First-principles data

[r2SCAN meta-GGA] Sn5C (space group R-3m): density = 5.02 g cm⁻³, E_compound − E_competing phases = 294 meV atom⁻¹, E_coh per atom = 3.69 eV atom⁻¹, electronic density of states at the Fermi level N(E_F) = 0.02 per eV per atom